Computed values

Calculations on a sheet of BiSb3Se3STe2 with PBE yield a mean distance to the nearest neighbour of 2.826 Å, a height between the outermost atoms of 7.294 Å, a lattice constant a of 4.141 Å, a lattice constant b of 7.211 Å, a mean distance from Se to its 3 nearest neighbours of 2.840 Å and a mean distance from S to its 3 nearest neighbours of 2.740 Å.
With PBE+D3(BJ), we obtain for neutral selenium on the tungsten site (SeW) in ordered W0.5Mo0.5Se2 (space group P-6m2, no. 187) (24-atom simulation cell, with respect to the elemental phases) a formation energy of 4.83 eV.